Simulation summary

| Formula | Space group | Case | Method | Remark | Result |
|---|---|---|---|---|---|
| thermal ALD of Ir on Ir(111) from IrH(CO)4, then N2H4 | - | doses: 10 Pa for 2 s then 100 Pa for 10 s, with 5 s purges | a mean-field microkinetic model on optB88-vdW//rev-vdW-DF2 (worse than guessing on published processes) | this model missed its lab check; the model has no sink for the precursor's carbon, so any that stays limits growth; unlimited, CVD-like growth from an endless supply of gas, with solid C favoured | net areal density of Ir atoms added per cycle at 100 °C 6.7 atoms/nm²; net areal density of Ir atoms added per cycle at 200 °C 3100 atoms/nm²; net areal density of Ir atoms added per cycle at 300 °C 130000 atoms/nm² |
| an isolated pair of neutral Mn and Fe atoms | - | lowest electronic state found, relative to the separate atoms | scalar-relativistic PBE0 | not checked against measurements | interaction potential at an internuclear distance of 1.1 Å 31.51 eV; interaction potential at an internuclear distance of 1.2 Å 18.14 eV; interaction potential at an internuclear distance of 1.3 Å 10.79 eV; interaction potential at an internuclear distance of 1.4 Å 7.121 eV; interaction potential at an internuclear distance of 1.5 Å 5.161 eV; interaction potential at an internuclear distance of 1.6 Å 3.734 eV |
| a-SiO2 with an OH site density of 4.1 sites/nm² | - | tetrakis(dimethylamido)hafnium adsorbed on a full inhibitor layer of HCOOH (bound by HCOOH + OH* → CHO2* + H2O; 4.1 per nm²), less one molecule per cell,, 1.45 nm² cell | transition-state theory on HSE06-D3(BJ)//r²SCAN+rVV10 | not checked against measurements; one patch of a glass that a learned potential made; the slab has a lower form; with estimated vibrations | log10 of the rate coefficient for molecular desorption in s⁻¹ at 150 °C 11.9 |
| substitutional N at the O site in amorphous InGaZnO4 quenched at 3 K/ps | - | at an O site originally bonded to Ga at 1.85 Å, Zn at 1.96 Å, In at 2.16 Å, In at 2.38 Å | HISS | a learned potential made the glass; not checked against measurements, and a related check on crystals missed; a single hole may be bound too weakly; one site in one model | correlation energy U including structural relaxation -1.11 eV |
| am-In2O3 | - | In atom (bonded to 5 O at 2.06 to 2.23 Å), defect-free, quenched sample 1 | r²SCAN with semicore states | such values missed their lab check, which had only other elements; a learned potential made the glass | ¹¹⁵In quadrupole coupling C_Q (eQV_zz/h) 219 MHz |
| Cu | Fm-3m | As on Cu's site at the intrinsic stacking fault on (111) | PBEsol on r²SCAN geometries | not checked against measurements | E_seg at the site nearest the fault plane, negative for binding -0.135 eV |
| bare Mo(110) | - | surface Mo atom (bonded to 10 Mo, and to 2 C and Ru of the adsorbate; 0.1 Å below the adsorbate-free surface's top heavy atom) beside intact adsorbed tricarbonyl(2,3-dimethylbutadiene)ruthenium, coverage 0.89 per nm² | PBEsol ΔSCF on r²SCAN+rVV10 geometries | its lab check passed, but had no case like this; at best metastable, as a reacted form is lower | Fermi-referenced Mo 3d5/2 XPS binding energy calibrated to a single measured peak 227.46 eV; Mo 3d5/2 chemical shift referenced to the substrate's own Mo 3d5/2 line -0.43 eV |
| pair of neutral B and Al atoms in vacuum | - | lowest electronic state found, relative to the separate atoms | scalar-relativistic CCSD(T) | not checked against measurements | interaction potential at an internuclear distance of 1.3 Å 7.287 eV; interaction potential at an internuclear distance of 1.4 Å 4.002 eV; interaction potential at an internuclear distance of 1.5 Å 1.721 eV; interaction potential at an internuclear distance of 1.6 Å 0.201 eV; interaction potential at an internuclear distance of 1.8 Å -1.338 eV |
| gaseous Co(CO)(NO)(N2) | - | name: carbonyl(dinitrogen)(nitrosyl)cobalt | ωB97M-V//ωB97X-D3(BJ) | not checked against measurements; spin-contaminated | adiabatic ionization energy 7.03 eV; electron affinity at the fixed neutral geometry 0.84 eV |
| bilayer of a-Al2O3 on top of a-InGaZnO4 | - | In atom (bonded to 4 O at 2.08 to 2.16 Å and 1 F at 2.30 Å; bonded to the added F; 0.6 Å into the amorphous Al2O3 from the interface) at an O vacancy with added F (charge +1; 2.3 Å into the amorphous Al2O3 from the interface) in a stack | PBEsol ΔSCF on HSE06 geometries | atoms' shifts narrowly missed their lab check; one small model of the interface | EB(In 3d, with defect) − EB(In 3d, same atom without defect) 0.39 eV; In 3d initial-state shift referenced to the same atom without the defect 0.38 eV; core-hole screening contribution to the In 3d shift with respect to the same atom in the absence of the defect 0.01 eV |
| zinc-blende AlP | F-43m | Ga on Al's site, neutral | r²SCAN + T-matrix and Boltzmann transport | this method missed its lab check | phonon thermal conductivity at 300 K and a defect density of 1 × 10¹⁷ cm⁻³ 106 W/(m K); κ_lat(300 K) at a defect concentration of 1×10¹⁸ cm⁻³ 105 W/(m K); κ_lat(300 K) at a defect concentration of 1×10¹⁹ cm⁻³ 96.1 W/(m K); κL at 300 K with 1 × 10²⁰ defects/cm³ 62.3 W/(m K); lattice thermal conductivity κL (300 K, 1e21 defects/cm³) 25.4 W/(m K) |
| tetragonal (P42/nmc) ZrO2 with Nb on 6.25% of the cation sites and N on 3.12% of the anion sites | - | stress-free, one quasi-random Zr30Nb2O62N2 cell | r²SCAN+rVV10 | - | unit-cell volume per cation site 33.60 Å3 |
| gaseous Ru(allyl)Br(CO)3⁻ | - | doublet, rearranged, anion of: (allyl)bromotricarbonylruthenium | ωB97X-D3(BJ) | - | minimum internuclear distance r_min(Ru–C) 1.865 Å; Ru-Br internuclear distance 2.579 Å |
| MoSe2/WSe2/MoSe2 trilayer with AbA BcB AbA stacking (bottom to top) | - | sites lettered from the bottom, anions in capitals, strained to a common lattice | LDA | not checked against measurements | van der Waals gap between the facing atomic planes of layers 1 and 2 from the bottom 3.066 Å; van der Waals gap between the facing atomic planes of layers 2 and 3 from the bottom 3.066 Å |
| amorphous Al2O3 with 7.2 OH per nm² | - | reaction O-H* + Mo(PhEt)2 → O-Mo(PhEt)(PhEt·H)* (Mo(PhEt)2 = bis(ethylbenzene)molybdenum) at a full inhibitor layer of ethanol (bound by EtOH + OH* → C2H5O* + H2O; 5.4 per nm²), less one molecule per cell,, 1.11 nm² cell, gas at 10 Pa | transition-state theory on optB88-vdW//r²SCAN+rVV10 | not checked against measurements; a spectator ligand has slipped on or left its metal; an unconfirmed saddle; crowded by its periodic images; one patch of a glass that a learned potential made; the product can fall back, so it assumes a further step that takes 1 s; the slab has a lower form; with estimated vibrations | lg(r_net / s⁻¹) per site, competing pathways excluded, T = 150 °C -30.0; lg(r_net / s⁻¹) per site, competing pathways excluded, T = 250 °C -27.2; lg(r_net / s⁻¹) per site, competing pathways excluded, T = 350 °C -25.4 |
| gallium(III) nitride | - | defect pair of a vacancy on the gallium sublattice and a scandium atom occupying a gallium lattice site, net spin 2 μB at charge -1 and 1 μB at charge -2 | DD-r²SCAN | from an extrapolated curve; such barriers missed their lab check, and real ones can be far lower | classical electron capture barrier at charge -1 from the configuration coordinate diagram 0.35 eV; classical hole capture barrier at charge -2 from the configuration coordinate diagram 1.10 eV |
| ordered Hf0.5Zr0.5O2 | #7 | gold atom occupying a hafnium lattice site, an ordered alloy, in its lowest form at each charge | r²SCAN | not checked against measurements | Ω_rel for q = +1 with EF at the valence-band maximum 3.1 Å3; V_rel (q = +1, EF = CBM) 5.1 Å3; slope of defect formation energy vs. (001) biaxial tensile strain, charge state +1, Fermi level at VBM -62 meV/%; formation energy change per unit tensile strain under [100] uniaxial stress, q = +1, EF at the valence band maximum -74 meV/% |
| the gas-phase reaction CuH → Cu + H | - | - | r²SCAN-D4//PBE0-D3(BJ) | not checked against measurements | BDE_298 278.2 kJ/mol |
| gaseous Ni(OAc)2 | - | - | ωB97M-V//PBE0-D3(BJ) | a ground state's spin is unsure | spin-state splitting EBS-singlet − E_triplet 2.0 kJ/mol |
| gas-phase reaction Zr(iBu)(OMe)3 → ZrH(OMe)3 + Me2C=CH2 | - | - | PBE0-D3(BJ) | not checked against measurements | enthalpy of reaction at 298 K 108.7 kJ/mol; ΔrS(298 K, 1 bar) 158 J/(mol K) |
| HfO2 | Pca21 | interstitial As | r²SCAN with HSE06 band edges | a lower state may be missing; the host's gap may be too narrow | ε(+1/-1) − Ev 3.62 eV; Ec − ε(+1/-1) 2.47 eV |
| porous organosilicate glass (SiCOH) with two methyl groups to three Si (modelled as Si27C18O45H54) | - | one CH4 molecule, at one cell's bottleneck, centred 2.39 Å from the nearest atom of the undisturbed glass, closest contact H to O 2.29 Å, at the transition state | r²SCAN+rVV10 | the glass is a bond-switching model; a lower path may be missing; the top is approximate, as no saddle converged | ω_harm of the guest (highest mode, fixed host) 3170 cm⁻¹; 2nd highest harmonic normal-mode frequency of the gas species with the glass network fixed 3140 cm⁻¹; 3rd highest guest harmonic frequency in the frozen-host approximation 3120 cm⁻¹; 4th largest harmonic wavenumber of the guest species with the host immobilized 3010 cm⁻¹; 5th largest harmonic wavenumber of the guest species with the host immobilized 1550 cm⁻¹; 6th largest harmonic wavenumber of the guest species with the host immobilized 1550 cm⁻¹ |
| tetragonal PTO | #99 | sodium atom occupying a lead lattice site, with the pure elements as reservoirs | HSE06 | not checked against measurements | formation energy with the Fermi level at midgap -1.34 eV; favored charge state for the Fermi level at the gap center -1 e; formation energy in the -1 charge state with the Fermi level at the valence band maximum 0.23 eV |
| copper cadmium arsenide (Cu7Cd4As) | #58 | r2SCAN structure, axes c < a < b | r²SCAN+SOC | - | Sharvin conductance per unit area through the (001) plane 0.430 ×10¹⁵ S/m²; Sharvin conductance per unit area through the (100) plane 0.404 ×10¹⁵ S/m²; Sharvin conductance per unit area through the (010) plane 0.442 ×10¹⁵ S/m²; Sharvin conductance per unit area through the (110) plane 0.423 ×10¹⁵ S/m²; Sharvin conductance per unit area through the (101) plane 0.415 ×10¹⁵ S/m²; Sharvin conductance per unit area through the (011) plane 0.441 ×10¹⁵ S/m² |
| gas-phase reaction HN(CH3)2 + Si(OH)(OSiH3)3 → H2O + Si(OSiH3)3(N(CH3)2) | - | second reactant: a molecular model of a lone silanol; surface modeled: silica | transition-state theory with Eckart tunneling on PW6B95-D3(BJ)//ωB97X-D3(BJ) | not checked against measurements | log10(k∞/cm³ molecule⁻¹ s⁻¹) at 100 °C -30.6; log10(k∞/cm³ molecule⁻¹ s⁻¹) at 200 °C -27.7; log10(k∞/cm³ molecule⁻¹ s⁻¹) at 300 °C -25.8; log10(k∞/cm³ molecule⁻¹ s⁻¹) at 400 °C -24.4 |
| orthorhombic germanium monoselenide | - | chlorine atom occupying a selenium lattice site | r²SCAN+rVV10 | - | nearest-neighbour Cl–Ge distance, charge state +1 2.50 Å; off-center displacement of Cl (charge state +1) 0.23 Å; nearest-neighbour Cl–Ge distance, charge state -1 2.38 Å; off-center displacement of Cl (charge state -1) 0.19 Å |
| the gas-phase oxidative addition Mo(CO)5 + H2O → MoH(OH)(CO)5 | - | - | PW6B95-D3(BJ)//ωB97X-D3(BJ) | the same calculation in ωB97M-V missed its lab check on activation energies | activation enthalpy at 298 K relative to the separated reactants on the singlet surface 113.1 kJ/mol |
| rock-salt yttrium bismuthide | - | - | PBEsol + Boltzmann transport with electron-phonon scattering | the same calculation in r2SCAN missed its lab check on Hall coefficients for a constant mean free path; without dispersion, so weakly bound layers or chains may lie too far apart | ordinary low-field Hall coefficient RH at 295 K (negative for electrons) 11.5 ×10⁻¹⁰ m³/C; lattice-scattering-limited Hall mobility at 295 K 57 cm² V⁻¹ s⁻¹ |
| 5-atom tungsten nucleus on the clean α-MoO3(010) surface | - | lowest form found, unreacted with the surface | r²SCAN+rVV10 | this method missed its lab check; an atom lies within the surface; may include a change of the surface itself; a much lower form may have been missed; rests on an intact structure that is metastable against reacting with the surface | island binding energy per atom with respect to well-separated adatoms (> 0 if bound) -0.37 eV |
| CH3CHC_ads → CH2CHC_ads + H_ads on silicon-terminated NiSi2(111) | - | - | harmonic transition-state theory on rev-vdW-DF2 | this method missed its lab check on barriers | log10(k1/s⁻¹), forward step, T = 200 °C 3.1; log10(k1/s⁻¹), forward step, T = 300 °C 4.8; log10(k1/s⁻¹), forward step, T = 400 °C 6.1; log10 of the reverse reaction rate per site in s⁻¹ at unit coverages and 300 °C 4.6 |
| one molybdenum atom on an unsupported, defect-free monolayer of GaSe | - | at the transition state for passing through | r²SCAN+rVV10 | the top is a crossing of two electronic states | out-of-plane distance from the center plane of the sheet 3.86 Å; Bader charge of Mo 0.59 e; minimum Mo–Ga separation 2.65 Å; minimum Mo–Se separation 2.75 Å; sheet distortion energy (E_dist) 0.20 eV |
| an isolated pair of neutral Re and Pb atoms | - | lowest electronic state found, spin-unrestricted | scalar-relativistic r²SCAN | - | twice the total spin projection (2S_z) at 1.1 Å 1; twice the total spin projection (2S_z) at 1.2 Å 1; twice the total spin projection (2S_z) at 1.3 Å 1; twice the total spin projection (2S_z) at 1.4 Å 1; twice the total spin projection (2S_z) at 1.5 Å 1; twice the total spin projection (2S_z) at 1.8 Å 3 |